DFT results

| formula | space group | experiment | method | ΔHf [eV atom⁻¹] |
|---|---|---|---|---|
| La3CrN5 | I4/mcm | - | r2SCAN+rVV10 | -1.48 |
| Ca3N2 | Ia-3 | formation enthalpy -103.2 kcal/mol, or -0.895 eV/atom | DFT (r2SCAN) | -0.96 |